Calculated properties

r²SCAN+rVV10 with HSE06 band edges run on Ia-3 Y2O3(110) with a P63/mmc Dy(10-10) overlayer (remark: this method failed a lab check: a barrier's change between two metals on one substrate; 4f levels left out) finished: Φ_Bn = 1.09 eV, Φ_Bp = 4.59 eV
r²SCAN with HSE06 band edges run on SiGe(001)–LaGa2 interface (remark: this method failed its lab check) finished: Φ_Bn = 0.35 eV, Φ_Bp = 0.68 eV